Computed values

When an In atom (bonded to 6 O; to 7 O without the defect; 2.59 Å from the defect) at an O vacancy (charge +2; the missing O was bonded to 2 In and 2 Ga; nearest metals Ga at 2.0 Å, Ga at 2.1 Å, In at 2.6 Å, In at 2.7 Å and In at 3.6 Å) in amorphous In-Ga oxide (In:Ga = 3:1) is calculated with DFT (r2SCAN) (remark: such values missed their lab check, which had only other elements; a learned potential made the glass), the ¹¹⁵In quadrupolar coupling constant C_Q is 206 MHz and the electric field gradient asymmetry parameter is 0.47. We ran LAK on r²SCAN geometries on an In atom (bonded to 5 O; to 6 O without the defect; 3.40 Å from the defect) at an O vacancy with one H 2.6 Å away (charge -1; as H on metal; the missing O was bonded to 2 In and 1 Ga; the metals nearest to the vacant site are In at 1.4 Å, In at 1.9 Å, Ga at 2.2 Å, In at 3.4 Å and In at 3.4 Å) in amorphous In-Ga oxide (In:Ga = 2:1) (remark: such values missed their lab check, which had only other elements; a learned potential made the glass; metals trap two of the electrons, and in HSE06 such forms are almost never as stable as charge +1) and found that its ¹¹⁵In quadrupolar coupling constant C_Q is -259 MHz. When an In atom (bonded to 6 O; to 5 O without the defect; 2.70 Å from the defect) at interstitial H (charge +1; as a hydroxyl; nearest metals Zn at 2.5 Å, Zn at 2.5 Å, In at 2.7 Å, In at 2.7 Å and In at 2.8 Å) in amorphous In-Zn oxide (In:Zn = 5:1) is calculated with DFT (r2SCAN) (remark: such values missed their lab check, which had only other elements; a learned potential made the glass), the ¹¹⁵In quadrupolar coupling constant C_Q is 213 MHz and the electric field gradient asymmetry parameter is 0.85. We ran DFT (r2SCAN) on an In atom (bonded to 4 O at 2.05 to 2.17 Å) in amorphous InZnO_x (In/Zn = 2/1) (defect-free, melt-quenched sample 4) (remark: such values missed their lab check, which had only other elements; a learned potential made the glass) and found that its ¹¹⁵In quadrupolar coupling constant C_Q is -287 MHz and its electric field gradient asymmetry parameter is 0.51.